Calculated properties

Within MACE-MPA-0 (machine-learned potential), CuAg2O (#12) is found to have a transverse speed of sound in a polycrystal of 1.763 km/s and an elastic Debye temperature of 244.7 K.

Within HSE06, Sc2AlN3 (#71) (ε_[001] = -1%, uniaxial) is found to have a longest distance from N to its first shell of neighbours of 2.233 Å and a mean transverse strain of 0.201 %.

Within BEEF-vdW, CaCuAsN (#129) is found to have a density of states within about 0.2 eV of the Fermi level of 0.223 states/eV per atom.

In3AlPNSb2 (#6) was studied in HSE12s (remark: doubtful: the cell and its end members may not have kept one structure), where its energy of mixing from In3AlP2Sb2 and In3AlN2Sb2 in the Pm structure equals 77.85 meV/atom.